hydroxylated m-ZrO<sub>2</sub>(-111) at a bridging OH coverage of 4.5 nm⁻², Se atom (in HSe; bonded to H, and to Zr of the surface; accepting 2 H bonds from O) of reacted H2Se (split into HSe (on Zr) and H (on O)), adsorbed at a surface density of 0.75 × 10¹⁴ per cm²; HSE06 ΔSCF on r2SCAN+rVV10 geometries (remark: not checked against measurements; other products may be lower); Se 3d5/2 core-level shift with respect to Se bound to 2 H atoms in gaseous H<sub>2</sub>Se -3.61 eV